DFT-PBE run on (111) L12 Ag3In surface, 9.8 Å thick film finished: surface energy γ = 0.6 J m-2
DFT-PBE run on (10-10) wurtzite GaP surface (No. 186), 16.8 Å thick film finished: mean nearest-neighbour distance = 2.355 Å, film thickness t from the outermost nuclear positions = 15.00 Å, shortest interatomic contact = 2.271 Å